Calculated properties

ZnSn4SeTe4 [I4mm] | PET-OMat-S (machine-learned potential) | average volume per atom 30.3 Å³/atom
MgPb2Se4Sn [No. 10], uniaxially strained by +0.75% along [010] | r²SCAN+rVV10+SOC | average volume per atom 26.3 Å³/atom